Formula  Space group  System  Theory  Result
NiMnN$_2$  I-42d  (1 1 0) surface, thickness t = 9.0 Å  HSEsol  density of states within about 0.2 eV of the Fermi level 0.418 states/eV per atom
NbTa$_2$HfC$_4$  Pmm2  Sn-for-Ta substitution (site 2 of 2), 1 in every 8 substituted  PBEsol  density of states within about 0.4 eV of the Fermi level 0.297 states/eV per atom